First-principles data

Langmuir–Hinshelwood step NH3* + O* → NH2* + OH* on the (111) surface of Rh precovered with 9.9 O per nm², surface cell area 1.01 nm² by harmonic transition-state theory on r2SCAN+rVV10//rev-vdW-DF2 (remark: the same calculation in rev-vdW-DF2 missed its lab check on clean surfaces' barriers; the layer rearranges into a higher form than its reference, and a lower one may exist; the search may have missed a lower arrangement of the layer; the slab's lower magnetic state isn't used) -> log₁₀(k_1/s⁻¹), forward step, per site with θ = 1 for each adsorbed reactant, T = 200 °C -0.4, log₁₀(k_1/s⁻¹), forward step, per site with θ = 1 for each adsorbed reactant, T = 300 °C 2.0, log₁₀(k_1/s⁻¹), forward step, per site with θ = 1 for each adsorbed reactant, T = 400 °C 3.7, common logarithm of the rate constant of the back reaction in s⁻¹ per site, at 300 °C and unit coverages 6.5
the aqueous cleavage of the Al-O bond of Al(OH)2(H2O)-OSi(OH)3 (a cluster model of a silicate of Al) by HO2⁻ (keeping its O-O bond), 3 further explicit waters, etchant at 1 mol/L, a path on which the metal first binds the new group by r2SCAN-D4/SMD//B3LYP-D4 (remark: this method missed its lab check; the metal has fewer neighbors than in many solids, so may react far more easily than its film; the metal may hold too few waters; ωB97M-V's barriers on metals are below measured ones; forms with a further bridge, which can be much lower, were left out) -> Gibbs free energy barrier at 25 °C (largest rise from the reactants or any preceding minimum) 55.9 kJ mol⁻¹, per-bond log10 TST rate (rate in s⁻¹) for 1 M etchant at T = 25 °C 3.0
thiophene adsorbed on bare C54-TiSi2(001), intact molecule, surface coverage 0.64 nm^-2 by rev-vdW-DF2 (remark: the thin slab distorts; the surface is metastable, as it has a lower form) -> shortest S(adsorbate)-Ti(surface) bond length 2.66 angstrom
gaseous MoI4, name: molybdenum tetraiodide by ωB97X-D3(BJ) -> zero point energy (ZPE) 0.081 eV, smallest harmonic wavenumber 45 cm^-1, highest ν_harm 292 cm^-1